Relaxed structures from a DFT study of Cl on As's site in Al4Sb3As (P-43m)

They can include metastable forms and reference structures, such as a clean host or a free molecule. Learned potentials proposed many of the starting structures, and made any amorphous part.

A periodic cell (Al24As5ClSb18, charge +2), relaxed in r2SCAN+rVV10 with forces of up to 0.14 eV/Å left:
48
Lattice="-6.0351 -6.0351 6.0351 -6.0351 6.0351 6.0351 -6.0351 0 -12.0703" pbc="T T T"
Al -7.5 1.421 -7.46
Sb -8.992 -2.962 -6.124
As -6.032 0.023 -6.028
Sb -9.06 3.015 -6.002
Al -7.459 -1.425 -4.593
Al -10.628 1.415 -4.594
Al -4.594 1.474 -4.595
Al -10.22 -4.178 -4.192
Sb -3.075 -0.067 -3.065
Sb -12.15 -2.962 -2.959
Sb -9.064 -0.022 -3.031
Sb -12.049 3.025 -3.05
Sb -6.055 3.006 -3.022
Al -4.659 -1.45 -1.459
Al -13.478 1.426 -1.466
Al -7.508 1.436 -1.463
Al -10.612 -1.43 -1.417
Al -10.664 4.593 -1.424
Sb -9.049 -3.037 -0.014
As -12.047 0.026 0.004
As -6.074 -0.013 -0.006
Sb -9.078 3.007 -0.03
Al -7.501 -1.473 1.443
Al -13.473 -1.44 1.414
Al -4.635 1.426 1.42
Al -7.51 4.584 1.388
Al -10.614 1.463 1.46
Sb -6.032 -3.05 3.018
Sb -9.068 -0.031 3.002
Sb -3.047 0.023 3.006
Sb -12.099 3 3.006
Sb -6.126 2.977 2.969
Sb -15.041 -0.08 3.062
Al -4.495 4.415 4.41
Al -7.62 -4.564 4.469
Al -10.627 -1.475 4.568
Al -4.629 -1.441 4.576
Al -13.491 1.43 4.611
Al -7.512 1.401 4.575
Cl -6.242 5.868 5.865
As -12.058 -0.03 6.029
As -6.046 0.005 6.023
Sb -9.114 2.98 5.963
Sb -9.068 -3.044 6.053
Al -7.49 -1.442 7.442
Al -10.648 1.426 7.461
Al -7.649 4.449 7.539
Sb -9.049 0.023 9.032

A periodic cell (Al24As5ClSb18), relaxed in r2SCAN+rVV10:
48
Lattice="-6.0351 -6.0351 6.0351 -6.0351 6.0351 6.0351 -6.0351 0 -12.0703" pbc="T T T"
Sb -8.886 0.072 -9.149
Al -10.516 -1.326 -7.561
Al -7.305 1.441 -7.473
Sb -9.013 -2.862 -6.031
As -12.059 0 -6.032
As -5.886 0.041 -5.966
Sb -8.943 2.884 -5.994
Al -11.036 -4.267 -5.006
Al -7.418 -1.362 -4.558
Al -10.609 1.402 -4.563
Al -13.597 -1.328 -4.504
Al -4.442 1.479 -4.441
Al -13.662 4.194 -4.433
Sb -6.003 -2.964 -3.012
Sb -12.074 -2.872 -2.989
Sb -9.006 0.038 -2.958
Sb -12.016 2.909 -2.895
Sb -2.742 0.182 -2.741
Al -4.496 -1.395 -1.476
Al -10.57 4.677 -1.505
Al -10.601 -1.388 -1.397
Al -7.444 1.518 -1.409
Al -13.569 1.45 -1.342
Sb -9.04 -2.999 0.007
As -12.092 0.011 0.048
As -5.992 0.001 -0.043
Sb -9.048 3.105 0.001
Al -4.514 1.438 1.343
Al -7.474 -1.398 1.415
Al -10.638 1.515 1.42
Al -13.584 -1.39 1.48
Al -7.52 4.669 1.511
Sb -15.341 0.182 2.747
Sb -6.068 2.896 2.891
Sb -12.079 -2.962 3.017
Sb -6.005 -2.886 3.015
Sb -9.072 0.034 2.967
Al -13.641 1.479 4.45
Al -4.424 4.194 4.425
Al -10.657 -1.367 4.567
Al -7.477 1.406 4.574
Al -7.023 -4.291 5.049
Sb -9.063 -2.874 6.039
As -12.201 0.029 5.972
Sb -9.158 2.873 6.007
Cl -6.08 4.955 5.988
Al -10.79 1.429 7.482
Sb -9.19 0.073 9.15

A periodic cell (Al24As5ClSb18, charge +1, atomic moments summing to 0.3 μB), relaxed in r2SCAN+rVV10 with forces of up to 0.17 eV/Å left:
48
Lattice="-6.0351 -6.0351 6.0351 -6.0351 6.0351 6.0351 -6.0351 0 -12.0703" pbc="T T T"
Al -10.611 -1.463 -7.46
Al -7.454 1.473 -7.503
As -6.02 0.04 -6.065
Sb -8.995 -2.96 -6.021
Sb -9.041 3.003 -5.989
Al -13.492 -1.467 -4.575
Al -7.44 -1.401 -4.605
Al -10.635 1.413 -4.591
Al -4.603 1.488 -4.632
Al -10.491 -4.47 -4.492
Sb -3.099 -0.046 -3.089
Sb -12.032 -2.973 -2.983
Sb -6.062 -3.015 -3.021
Sb -15.054 0.047 -3.02
Sb -9.054 -0.011 -3.029
Sb -12.043 3.037 -3.045
Sb -6.046 3.018 -3.029
Al -4.644 -1.452 -1.463
Al -7.509 1.453 -1.469
Al -10.613 4.627 -1.463
Al -10.616 -1.414 -1.413
Al -13.493 1.487 -1.417
Sb -9.034 -3.013 -0.011
As -12.063 0.033 0.019
As -6.075 -0.018 -0.016
Sb -9.083 3.011 -0.024
Al -4.632 1.409 1.413
Al -7.515 4.577 1.403
Al -1.67 -1.624 1.533
Al -7.496 -1.469 1.461
Al -13.51 -1.406 1.458
Al -10.633 1.472 1.464
Sb -6.019 -3.047 3.044
Sb -9.072 -0.012 3.007
Sb -3.043 0.034 3.021
Sb -6.122 2.96 2.968
Sb -15.045 0.026 3.052
Al -4.41 4.348 4.344
Al -7.677 -4.54 4.439
Al -10.625 -1.469 4.576
Al -13.486 1.436 4.614
Al -7.509 1.398 4.592
Cl -6.482 5.704 5.72
As -12.063 -0.042 6.048
As -6.045 -0.019 6.027
Sb -9.144 2.949 5.983
Sb -9.066 -3.031 6.072
Al -10.665 1.397 7.485

A periodic cell (Al24As5ClSb18, charge -2), relaxed in r2SCAN+rVV10 with forces of up to 0.21 eV/Å left:
48
Lattice="-6.0351 -6.0351 6.0351 -6.0351 6.0351 6.0351 -6.0351 0 -12.0703" pbc="T T T"
Al -7.073 -1.145 -10.402
Al -7.478 1.421 -7.569
Al -10.604 -1.512 -7.397
As -6.144 -0.132 -6.141
As -12.057 -0.011 -6.02
Sb -8.924 2.921 -5.991
Sb -9.247 -3.289 -5.922
Al -10.907 -5.599 -4.881
Al -4.776 1.405 -4.758
Al -7.582 -1.596 -4.639
Al -10.586 1.413 -4.57
Al -13.434 -1.505 -4.55
Sb -11.955 -3.277 -3.216
Sb -3.23 -0.011 -3.239
Sb -9.039 -0.07 -3.012
Sb -15.025 -0.036 -3.025
Sb -12.01 2.919 -2.916
Al -10.704 -1.552 -1.555
Al -7.478 1.438 -1.471
Al -4.518 -1.446 -1.389
Al -13.535 1.432 -1.395
Al -10.535 4.493 -1.394
Al -16.418 -1.154 -1.021
Sb -9.112 -3.007 -0.01
As -12.067 -0.066 0.001
As -6.02 0.058 -0.008
Sb -8.956 2.977 0.096
Al -7.507 -1.366 1.39
Al -13.484 -1.493 1.511
Al -10.619 1.404 1.461
Al -7.387 4.604 1.545
Al -4.624 1.493 1.555
Sb -6.025 -2.903 2.91
Sb -12.015 -3.034 3.042
Sb -12.05 3.014 3.045
Sb -15.073 -0.056 3.053
Sb -3.069 -0.057 3.05
Sb -9.015 0.05 3.079
Sb -5.87 3.202 3.242
Al -7.984 -4.18 4.094
Al -10.656 -1.368 4.629
Al -13.552 1.466 4.591
Al -7.428 1.549 4.645
Cl -6.834 -5.723 5.147
Sb -9.147 -2.929 6.088
As -12.069 0.087 6.072
Sb -8.844 3.204 6.187
Al -10.51 1.512 7.484

A periodic cell (Al24As5ClSb18, charge -1, atomic moments summing to 0.4 μB), relaxed in r2SCAN+rVV10 with forces of up to 0.22 eV/Å left:
48
Lattice="-6.0351 -6.0351 6.0351 -6.0351 6.0351 6.0351 -6.0351 0 -12.0703" pbc="T T T"
Al -7.123 -1.245 -10.47
Al -7.494 1.424 -7.548
Al -10.606 -1.523 -7.418
As -6.145 -0.122 -6.116
As -12.059 -0.023 -6.023
Sb -8.953 2.946 -5.973
Sb -9.23 -3.284 -5.938
Al -10.846 -5.427 -4.804
Al -4.753 1.397 -4.729
Al -7.575 -1.597 -4.616
Al -13.455 -1.518 -4.563
Al -10.597 1.405 -4.574
Sb -11.981 -3.276 -3.201
Sb -3.2 -0.02 -3.207
Sb -9.044 -0.064 -3.02
Sb -15.038 -0.042 -2.996
Sb -11.994 2.939 -2.924
Al -10.674 -1.563 -1.554
Al -7.484 1.447 -1.477
Al -4.534 -1.442 -1.394
Al -13.524 1.429 -1.404
Al -10.539 4.521 -1.386
Al -16.498 -1.241 -1.086
Sb -9.106 -3.02 -0.001
As -12.053 -0.07 -0.018
As -6.025 0.061 -0.014
Sb -8.968 2.984 0.088
Al -7.511 -1.365 1.379
Al -13.472 -1.476 1.504
Al -10.613 1.401 1.452
Al -4.613 1.479 1.538
Al -7.395 4.604 1.527
Sb -6.027 -2.903 2.895
Sb -12.021 -3.032 3.034
Sb -3.034 -0.062 3.029
Sb -12.041 3.007 3.041
Sb -15.042 -0.048 3.076
Sb -9.022 0.035 3.067
Sb -5.907 3.167 3.217
Al -7.971 -4.171 4.103
Al -10.671 -1.364 4.619
Al -13.529 1.476 4.609
Al -7.44 1.514 4.635
Cl -6.758 -5.627 5.26
Sb -9.166 -2.925 6.075
As -12.062 0.086 6.082
Sb -8.866 3.172 6.154
Al -10.516 1.498 7.497

A periodic cell (Al24As5ClSb18, charge +2), relaxed in r2SCAN+rVV10:
48
Lattice="-6.0351 -6.0351 6.0351 -6.0351 6.0351 6.0351 -6.0351 0 -12.0703" pbc="T T T"
Al -7.871 -1.834 -10.222
Sb -9.11 0.057 -8.967
Al -10.672 -1.444 -7.425
Al -7.497 1.452 -7.391
Sb -8.989 -2.974 -6.065
As -12.081 0.001 -5.99
As -6.036 0.036 -5.97
Sb -9.093 3.061 -5.98
Al -10.617 1.425 -4.566
Al -7.456 -1.423 -4.541
Al -4.577 1.476 -4.548
Al -10.207 -4.177 -4.128
Sb -6.044 -3.024 -2.978
Sb -3.037 -0.051 -3.033
Sb -15.056 0.022 -3.021
Sb -9.064 -0.01 -2.99
Sb -6.036 3.006 -2.976
Sb -12.136 -2.963 -2.913
Sb -12.011 2.973 -2.928
Al -10.609 -1.421 -1.369
Al -4.634 -1.418 -1.43
Al -13.479 1.38 -1.38
Al -7.502 1.447 -1.431
Al -10.653 4.619 -1.355
Sb -9.037 -3.029 0.028
As -6.063 0.003 0.018
Sb -9.075 3.004 0.018
As -12.044 0.001 0.088
Al -4.612 1.431 1.434
Al -7.494 4.561 1.437
Al -13.485 -1.456 1.481
Al -7.492 -1.446 1.465
Al -10.603 1.46 1.516
Sb -5.999 -3.008 3.007
Sb -6.065 2.987 3.005
Sb -15.03 -0.064 3.122
Sb -9.046 -0.022 3.054
Al -7.529 -4.56 4.451
Al -10.593 -1.486 4.613
Al -7.463 1.409 4.6
Al -13.465 1.432 4.667
Sb -9.1 2.974 5.975
Sb -9.01 -3.079 6.062
As -12.041 -0.052 6.074
Al -7.483 -1.457 7.481
Al -10.631 1.417 7.484
Al -10.569 -1.512 10.492
Cl -12.081 -0.041 11.693

A periodic cell (Al24As5ClSb18, charge +2), relaxed in r2SCAN+rVV10 with forces of up to 0.12 eV/Å left:
48
Lattice="-6.0351 -6.0351 6.0351 -6.0351 6.0351 6.0351 -6.0351 0 -12.0703" pbc="T T T"
Al -7.465 1.397 -7.469
Sb -9.005 -2.96 -6.136
As -6.011 0.001 -6.037
Sb -9.006 2.978 -5.988
Al -7.473 -1.418 -4.605
Al -10.647 1.426 -4.603
Al -4.594 1.473 -4.597
Al -10.295 -4.23 -4.269
Sb -6.07 -3.025 -3.051
Sb -12.064 3.065 -3.085
Sb -12.15 -2.958 -2.975
Sb -9.065 0.001 -3.041
Sb -3.066 -0.037 -3.045
Sb -6.055 3.016 -3.031
Al -4.655 -1.455 -1.478
Al -7.502 1.446 -1.462
Al -13.459 1.46 -1.475
Al -10.606 -1.425 -1.439
Al -10.645 4.583 -1.443
Sb -9.06 -3.026 -0.017
As -12.036 0.038 -0.019
As -6.08 -0.03 -0.022
Cl -0.353 -0.024 -0.011
Sb -9.061 3.022 -0.024
Al -7.506 -1.476 1.448
Al -13.458 -1.416 1.404
Al -4.661 1.42 1.405
Al -10.611 1.473 1.446
Al -7.513 4.628 1.387
Al -1.617 -1.496 1.471
Sb -6.153 2.976 2.948
Sb -6.055 -3.06 3.039
Sb -15.05 -0.066 3.035
Sb -9.066 -0.012 2.998
Sb -3.067 0.045 3.011
Al -4.244 4.218 4.192
Al -7.648 -4.537 4.542
Al -10.642 -1.445 4.554
Al -4.629 -1.437 4.555
Al -7.523 1.418 4.593
Al -13.51 1.456 4.588
As -12.075 -0.002 6.006
As -6.036 0.01 6.001
Sb -9.117 3.003 5.982
Sb -9.117 -2.998 6.069
Al -7.475 -1.426 7.418
Al -10.677 1.448 7.448
Sb -9.008 0.075 8.982

A periodic cell (Al24As5ClSb18, charge +1, atomic moments summing to 0.2 μB), relaxed in r2SCAN+rVV10:
48
Lattice="-6.0351 -6.0351 6.0351 -6.0351 6.0351 6.0351 -6.0351 0 -12.0703" pbc="T T T"
Al -8.079 -2.032 -10.011
Sb -9.116 0.097 -8.966
Al -7.466 1.471 -7.416
Sb -8.982 -2.947 -6.126
As -12.11 0.031 -5.981
As -6.024 0.038 -5.981
Sb -9.065 3.065 -6.004
Al -7.459 -1.436 -4.565
Al -10.612 1.442 -4.593
Al -4.566 1.48 -4.559
Al -10.356 -4.3 -4.38
Sb -12.109 -2.98 -2.975
Sb -6.032 -3.015 -2.994
Sb -9.056 -0.007 -3.015
Sb -3.009 -0.013 -3.011
Sb -15.057 0.082 -3.034
Sb -6.03 3.009 -2.983
Sb -11.97 2.994 -2.944
Al -10.602 -1.442 -1.412
Al -4.634 -1.389 -1.436
Al -13.432 1.42 -1.408
Al -7.503 1.454 -1.443
Al -10.627 4.65 -1.381
Sb -9.033 -3.02 0.011
As -6.068 0.024 0.016
Sb -9.084 3.009 0.006
As -12.048 -0.028 0.059
Al -4.616 1.463 1.435
Al -7.512 4.573 1.43
Al -13.485 -1.454 1.483
Al -7.49 -1.437 1.456
Al -10.623 1.443 1.483
Sb -5.957 -2.972 2.979
Sb -9.043 -0.002 3.037
Sb -6.064 3.03 3.014
Sb -15.059 -0.016 3.054
Al -7.498 -4.484 4.457
Al -10.598 -1.465 4.6
Al -4.638 -1.379 4.639
Al -13.486 1.441 4.628
Al -7.467 1.44 4.599
As -12.08 -0.061 6.043
Sb -9.116 2.991 5.959
Sb -9.022 -3.042 6.056
Al -10.65 1.421 7.425
Al -7.503 -1.43 7.499
Al -10.536 -1.475 10.499
Cl -11.939 0.123 11.762

A periodic cell (Al24As5ClSb18, charge +1, atomic moments summing to 0.3 μB), relaxed in r2SCAN+rVV10 with forces of up to 0.10 eV/Å left:
48
Lattice="-6.0351 -6.0351 6.0351 -6.0351 6.0351 6.0351 -6.0351 0 -12.0703" pbc="T T T"
Al -7.397 1.382 -7.473
Sb -9.013 -2.986 -6.129
Sb -8.999 2.929 -6.075
As -5.977 -0.049 -6.027
Al -10.592 1.383 -4.655
Al -7.462 -1.465 -4.61
Al -4.554 1.42 -4.576
Al -10.555 -4.358 -4.515
Sb -6.044 3.001 -3.053
Sb -12.113 -2.95 -2.976
Sb -9.051 -0.038 -3.045
Sb -2.965 -0.036 -2.991
Sb -11.992 2.932 -3.018
Al -4.612 -1.472 -1.489
Al -13.519 1.38 -1.47
Al -7.487 1.432 -1.498
Al -10.601 4.571 -1.456
Al -10.622 -1.429 -1.429
As -6.058 -0.047 -0.077
Sb -9.071 -3.049 -0.033
As -12.072 -0.007 0.003
Sb -9.041 2.995 -0.03
Al -4.622 1.388 1.337
Al -13.519 -1.483 1.395
Al -7.497 -1.47 1.381
Al -10.618 1.439 1.419
Al -7.474 4.559 1.417
Sb -5.99 -2.994 2.937
Sb -15.141 -0.035 2.924
Sb -6.024 2.944 2.928
Sb -9.06 -0.037 2.966
Sb -3.044 0.058 3.013
Sb -12.073 2.983 2.983
Al -7.605 -4.35 4.486
Al -10.68 -1.42 4.538
Al -13.572 1.432 4.521
Al -7.456 1.388 4.509
Al -4.534 4.426 4.51
Al -4.605 -1.427 4.559
Sb -9.097 2.912 5.934
Sb -9.142 -2.934 6.041
As -12.141 -0.011 5.976
As -6.049 -0.023 6.001
Cl -6.252 -5.39 6.204
Al -10.666 1.366 7.438
Al -7.5 -1.422 7.462
Al -7.851 4.188 7.808
Sb -9.082 -0.024 9.033

A periodic cell (Al24As5ClSb18), relaxed in r2SCAN+rVV10 with forces of up to 0.16 eV/Å left:
48
Lattice="-6.0351 -6.0351 6.0351 -6.0351 6.0351 6.0351 -6.0351 0 -12.0703" pbc="T T T"
Sb -8.903 0.049 -9.137
Al -10.522 -1.354 -7.546
Al -7.32 1.427 -7.472
Sb -8.998 -2.875 -6.016
As -12.06 -0.016 -6.02
As -5.894 0.035 -5.963
Sb -8.95 2.884 -5.987
Al -10.996 -4.276 -4.961
Al -10.607 1.391 -4.559
Al -13.594 -1.357 -4.5
Al -7.405 -1.378 -4.549
Al -4.437 1.45 -4.431
Al -13.675 4.176 -4.419
Sb -6.013 -2.993 -2.993
Sb -12.066 -2.885 -2.969
Sb -9.011 0.013 -2.96
Sb -12.017 2.896 -2.891
Sb -2.749 0.156 -2.737
Al -4.502 -1.413 -1.474
Al -10.577 4.658 -1.489
Al -10.598 -1.402 -1.381
Al -7.456 1.492 -1.407
Al -13.567 1.432 -1.333
Sb -9.039 -3.02 0.02
As -5.998 -0.019 -0.034
Sb -9.055 3.078 0.009
As -12.089 -0.003 0.063
Al -7.473 -1.425 1.434
Al -4.524 1.42 1.352
Al -10.636 1.493 1.442
Al -13.581 -1.404 1.494
Al -7.537 4.645 1.521
Sb -15.337 0.16 2.772
Sb -6.078 2.879 2.901
Sb -12.08 -2.993 3.022
Sb -6.011 -2.921 3.035
Sb -9.074 0.004 2.984
Al -4.428 4.185 4.417
Al -13.64 1.448 4.473
Al -10.659 -1.402 4.578
Al -7.487 1.389 4.588
Al -6.989 -4.325 5.093
Sb -9.056 -2.912 6.041
As -12.197 -0.001 5.994
Sb -9.173 2.857 6.018
Cl -6.132 4.957 5.969
Al -10.79 1.405 7.495
Sb -9.183 0.053 9.154

A periodic cell (Al24As5ClSb18, charge -1, atomic moments summing to 0.3 μB), relaxed in r2SCAN+rVV10:
48
Lattice="-6.0351 -6.0351 6.0351 -6.0351 6.0351 6.0351 -6.0351 0 -12.0703" pbc="T T T"
Al -7.477 1.352 -7.565
Sb -8.944 -2.836 -6.128
Sb -9.063 2.878 -6.099
As -5.96 0.019 -6.048
Al -7.398 -1.383 -4.581
Al -10.61 1.375 -4.573
Al -10.488 -4.107 -4.463
Al -4.534 1.435 -4.544
Sb -6.074 3.026 -3.057
Sb -6.021 -3.011 -3.01
Sb -9.037 -0.039 -2.984
Sb -12.116 2.907 -3.034
Sb -12.171 -2.856 -2.922
Sb -2.929 0.002 -2.92
Al -13.624 1.383 -1.481
Al -7.483 1.463 -1.464
Al -10.671 4.542 -1.506
Al -4.542 -1.503 -1.391
Al -10.65 -1.392 -1.37
As -5.999 0.034 -0.06
Sb -9.064 -3.025 -0.015
As -12.127 0.036 0.025
Sb -9.062 3.038 -0.017
Al -7.477 -1.392 1.336
Al -13.582 -1.5 1.357
Al -4.499 1.381 1.447
Al -10.642 1.465 1.432
Al -7.455 4.545 1.473
Sb -2.737 -0.157 2.722
Sb -5.959 -2.858 2.889
Sb -15.202 0.001 2.884
Sb -9.091 -0.041 2.951
Sb -6.008 2.908 2.993
Al -7.643 -4.106 4.429
Al -10.733 -1.381 4.548
Al -4.48 -1.27 4.452
Al -13.598 1.434 4.511
Al -7.517 1.379 4.535
Al -5.021 4.399 5.004
Cl -6.051 -4.824 6.02
As -12.169 0.021 6.015
As -6.047 -0.02 6.013
Sb -9.186 -2.83 6.093
Sb -9.059 2.881 6.068
Al -7.05 4.401 7.016
Al -10.652 1.357 7.53
Al -7.608 -1.266 7.58
Sb -9.353 -0.148 9.311

A periodic cell (Al24As5ClSb18, charge -2), relaxed in r2SCAN+rVV10 with forces of up to 0.18 eV/Å left:
48
Lattice="-6.0351 -6.0351 6.0351 -6.0351 6.0351 6.0351 -6.0351 0 -12.0703" pbc="T T T"
Al -7.527 1.586 -7.493
Al -10.721 -1.429 -7.376
Sb -9.208 3.254 -6.176
Sb -8.942 -2.936 -6.072
As -12.142 0.019 -5.953
As -6.053 0.101 -6.042
Al -10.397 -4.848 -4.943
Al -10.574 1.524 -4.678
Al -13.534 -1.538 -4.558
Al -7.435 -1.385 -4.596
Al -4.543 1.466 -4.6
Sb -11.943 -3.201 -3.21
Sb -9.064 0.031 -3.055
Sb -2.998 -0.001 -3.053
Sb -6.015 -2.998 -3.01
Sb -15.074 -0.016 -2.991
Sb -12.011 2.938 -2.917
Al -10.631 -1.53 -1.553
Al -7.491 1.48 -1.48
Al -4.571 -1.384 -1.425
Al -13.467 1.379 -1.413
Al -10.635 4.668 -1.439
Al -16.988 -0.368 -1.095
Sb -9.004 -2.996 -0.026
As -12.057 -0.109 0.016
As -6.025 0.111 0.001
Sb -9.099 3.006 -0.017
Cl -0.843 -0.543 0.632
Al -7.472 -1.35 1.393
Al -10.636 1.411 1.44
Al -13.543 -1.537 1.458
Al -4.577 1.591 1.492
Al -7.497 4.471 1.495
Al -1.964 -1.901 1.949
Sb -6.017 -2.904 2.913
Sb -12.019 -3.019 3.021
Sb -15.02 0.007 3.036
Sb -9.027 0.033 3.043
Sb -3.183 0.065 3.185
Sb -5.895 3.246 3.197
Al -7.095 -4.825 4.379
Al -10.515 -1.52 4.633
Al -13.451 1.415 4.618
Al -7.399 1.519 4.562
Sb -8.854 -3.191 5.924
Sb -9.192 2.883 6.011
As -12.077 -0.123 6.071
Al -10.676 1.351 7.509

A periodic cell (Al24As5ClSb18, charge +1, atomic moments summing to 0.2 μB), relaxed in r2SCAN+rVV10 with forces of up to 0.13 eV/Å left:
48
Lattice="-6.0351 -6.0351 6.0351 -6.0351 6.0351 6.0351 -6.0351 0 -12.0703" pbc="T T T"
Al -7.801 -1.779 -10.262
Sb -9.11 0.03 -8.96
Al -10.68 -1.423 -7.415
Al -7.505 1.449 -7.404
Sb -8.998 -2.971 -6.075
As -12.102 0.02 -5.976
As -6.032 0.038 -5.976
Sb -9.09 3.057 -5.98
Al -13.528 -1.447 -4.574
Al -7.462 -1.433 -4.554
Al -10.629 1.441 -4.552
Al -4.575 1.476 -4.554
Al -10.239 -4.198 -4.167
Sb -6.046 -3.025 -2.975
Sb -15.055 0.036 -3.013
Sb -9.066 -0.015 -2.996
Sb -3.036 -0.042 -3.028
Sb -6.039 2.996 -2.968
Sb -12.135 -2.969 -2.917
Sb -12.027 2.97 -2.91
Al -10.614 -1.435 -1.378
Al -4.623 -1.426 -1.424
Al -13.469 1.388 -1.368
Al -7.509 1.438 -1.427
Al -10.65 4.616 -1.366
Sb -9.031 -3.029 0.023
As -6.055 0.003 0.018
Sb -9.084 2.997 0.024
As -12.049 -0.021 0.097
Al -4.595 1.42 1.447
Al -7.5 4.551 1.445
Al -13.494 -1.464 1.497
Al -7.487 -1.445 1.465
Al -10.617 1.446 1.518
Sb -5.989 -2.999 3.003
Sb -6.061 2.978 3.006
Sb -15.035 -0.051 3.12
Sb -9.045 -0.021 3.056
Al -7.519 -4.545 4.442
Al -10.591 -1.493 4.617
Al -7.481 1.428 4.615
Al -13.464 1.416 4.669
Sb -9.105 2.981 6.011
Sb -9.006 -3.08 6.064
As -12.046 -0.076 6.082
Al -10.635 1.41 7.478
Al -10.56 -1.515 10.485
Cl -12.04 0 11.638

A periodic cell (Al24As5ClSb18, charge +2), relaxed in r2SCAN+rVV10 with forces of up to 0.11 eV/Å left:
48
Lattice="-6.0351 -6.0351 6.0351 -6.0351 6.0351 6.0351 -6.0351 0 -12.0703" pbc="T T T"
Al -7.493 1.412 -7.461
Sb -9.01 -2.976 -6.125
As -6.036 0.003 -6.032
Sb -9.051 2.997 -5.997
Al -7.474 -1.438 -4.595
Al -10.638 1.409 -4.598
Al -4.602 1.459 -4.596
Al -10.301 -4.257 -4.27
Sb -3.071 -0.064 -3.054
Sb -12.051 3.023 -3.052
Sb -12.151 -2.976 -2.972
Sb -9.069 -0.024 -3.033
Sb -6.057 3.002 -3.027
Al -4.661 -1.455 -1.463
Al -13.482 1.428 -1.468
Al -7.51 1.435 -1.465
Al -10.615 -1.443 -1.429
Al -10.658 4.583 -1.427
Sb -9.061 -3.045 -0.015
As -12.052 0.016 -0.007
As -6.084 -0.022 -0.012
Sb -9.074 3.005 -0.024
Al -7.513 -1.478 1.438
Al -13.475 -1.443 1.412
Al -4.648 1.418 1.416
Al -7.511 4.593 1.389
Al -1.618 -1.576 1.515
Al -10.62 1.454 1.45
Sb -6.039 -3.048 3.013
Sb -15.055 -0.08 3.044
Sb -9.073 -0.03 3.001
Sb -3.056 0.028 3.01
Sb -12.1 2.997 2.998
Sb -6.134 2.974 2.967
Al -4.436 4.372 4.366
Al -7.634 -4.54 4.477
Al -10.637 -1.47 4.564
Al -4.631 -1.446 4.57
Al -13.509 1.436 4.593
Al -7.516 1.399 4.579
Cl -6.233 5.935 5.927
As -12.072 -0.023 6.015
As -6.049 -0.002 6.019
Sb -9.111 2.987 5.966
Sb -9.09 -3.034 6.06
Al -7.493 -1.446 7.44
Al -10.662 1.431 7.449
Sb -9.046 0.035 9.013

A periodic cell (Al24As5ClSb18, charge +2), relaxed in r2SCAN+rVV10 with forces of up to 0.14 eV/Å left:
48
Lattice="-6.0351 -6.0351 6.0351 -6.0351 6.0351 6.0351 -6.0351 0 -12.0703" pbc="T T T"
Al -7.619 -1.585 -10.473
Sb -9.06 0.061 -9.036
Al -10.619 -1.42 -7.469
Al -7.454 1.448 -7.449
Sb -9.015 -2.993 -6.082
As -12.06 0.017 -6.033
As -6.024 0.009 -6.015
Sb -9.012 3.014 -5.971
Cl -12.044 6.011 -6.007
Al -13.493 -1.421 -4.592
Al -7.468 -1.435 -4.574
Al -10.607 1.425 -4.584
Al -4.586 1.47 -4.583
Al -10.452 -4.436 -4.432
Sb -12.097 -2.994 -2.995
Sb -6.03 -3.01 -3.02
Sb -9.04 0 -3.013
Sb -3.034 -0.044 -3.034
Sb -15.056 0.064 -3.032
Sb -11.998 3.025 -3.002
Al -16.478 -1.599 -1.594
Al -7.487 1.468 -1.45
Al -10.591 -1.44 -1.436
Al -4.631 -1.424 -1.435
Al -13.462 1.453 -1.436
Al -10.608 4.614 -1.406
Sb -9.046 -3.021 0.006
As -12.029 0.017 0.001
As -6.058 0.018 0.003
Sb -9.043 3.03 0.006
Al -13.453 -1.421 1.446
Al -7.494 -1.437 1.441
Al -4.625 1.45 1.446
Al -7.467 4.616 1.41
Al -10.601 1.467 1.459
Sb -12.06 -3.012 3.027
Sb -5.98 -2.987 2.996
Sb -15.052 -0.036 3.035
Sb -9.047 0.001 3.02
Sb -6.087 3.025 3.012
Al -7.663 -4.394 4.414
Al -10.623 -1.431 4.578
Al -7.479 1.427 4.592
Al -13.506 1.474 4.588
As -12.063 0.017 6.017
Sb -9.062 3.023 5.985
Sb -9.081 -2.981 6.097
Al -10.625 1.449 7.452
